First-principles data

Formula	Space group	Method	Atomic volume [Å3/atom]
BaMgCdBr6	P-31c	r2SCAN+rVV10	33